Simulation summary

hybrid DFT (HSE06) predicts that a 2D sheet of nickel oxide (biaxial strain ε∥ = -2%) (remark: doubtful: the cells may be in different spin or electronic states, so their differences needn't come from the stated change) has a maximum local spin moment of 0.000 Bohr magnetons.
DFT (PBE) gives monoclinic Sb₂FeAlO₆ (space group C2/m) (remark: doubtful) a maximum local spin moment of 2.067 Bohr magnetons.